Computed values

In$_{2}$TeSe (space group P$\bar{6}$m2, No. 187), substitutional Zn impurity at the In site (ZnIn) (next to 1 In and 3 Te), 1 out of 16 / HSE06+D3(BJ) (remark: doubtful) / total spin moment per cell 0.500 μB / largest single-site spin moment (m$_{max}$) 0.061 μB
BaYMnS$_{4}$ (space group P2$_{1}$/m, No. 11), substitutional Cs impurity at the Ba site (CsBa), 1 out of 4 / HSE03 / total spin moment per cell 15 μB / largest single-site spin moment (m$_{max}$) 3.623 μB
Zn$_{2}$TiO$_{4}$ (space group Imma, No. 74), neutral vacancy on the Ti sublattice (VTi), calculated in a cell of 28 atoms / GGA-PBEsol (remark: doubtful: the moment doesn't fit the electron count, so bands are partly filled on this k-mesh) / total spin moment per cell 3.538 μB / largest single-site spin moment (m$_{max}$) 0.461 μB
CuCrGeS$_{4}$ (space group C2/m, No. 12), neutral S-on-Ge antisite defect (SGe), calculated in a cell of 28 atoms / SCAN+rVV10 / total spin moment per cell 0.000 μB / largest single-site spin moment (m$_{max}$) 2.801 μB
GaAl3B2As6 (space group P3m1), Ge substituting for As (site 3 of 6), 1 in 24 / r²SCAN (remark: doubtful: the moment doesn't fit the electron count, so bands are partly filled on this k-mesh) / total spin moment per cell 0.552 μB / largest single-site spin moment (m$_{max}$) 0.115 μB
Tl$_{4}$SiS$_{4}$ (space group Cc, No. 9), substitutional Cd impurity at the Tl site (CdTl) (site 1 of 4), 1 out of 16 / GGA-PBEsol (remark: doubtful) / total spin moment per cell 0.333 μB / largest single-site spin moment (m$_{max}$) 0.047 μB
SrCuTeF (space group P4/nmm), Y substituting for Sr, 25% Y / r²SCAN / total spin moment per cell 1 μB / largest single-site spin moment (m$_{max}$) 0.204 μB
VP2O7 (space group P1), neutral V-on-P antisite, 40-atom cell / r²SCAN / total spin moment per cell 4 μB / largest single-site spin moment (m$_{max}$) 0.782 μB
K$_{2}$Cu$_{3}$Se$_{4}$O$_{12}$ (space group P$\bar{1}$, No. 2), neutral vacancy on the Se sublattice (VSe) (site 1 of 2), calculated in a cell of 42 atoms / EV93 / total spin moment per cell 5.992 μB / largest single-site spin moment (m$_{max}$) 0.648 μB
Ga$_{2}$Al$_{3}$N$_{2}$P$_{3}$ (space group P1, No. 1), neutral vacancy on the Ga sublattice (VGa) (next to 3 N and 1 P), calculated in a cell of 30 atoms / r²SCAN+rVV10 (remark: doubtful: the moment doesn't fit the electron count, so bands are partly filled on this k-mesh) / total spin moment per cell 1.776 μB / largest single-site spin moment (m$_{max}$) 0.300 μB
GdCu$_{4}$In (space group F$\bar{4}$3m, No. 216), neutral Cu-on-In antisite defect (CuIn), calculated in a cell of 24 atoms / HSE12s (remark: doubtful: the k-mesh, or the interpolation on it, may be too coarse) / total spin moment per cell 28.5 μB
Mo$_{3}$VSe$_{8}$ (space group P$\bar{6}$m2, No. 187), neutral vacancy on the Mo sublattice (v$_{\mathrm{Mo}}$) (site 1 of 2), calculated in a cell of 36 atoms / r²SCAN (remark: doubtful) / total spin moment per cell 4.944 μB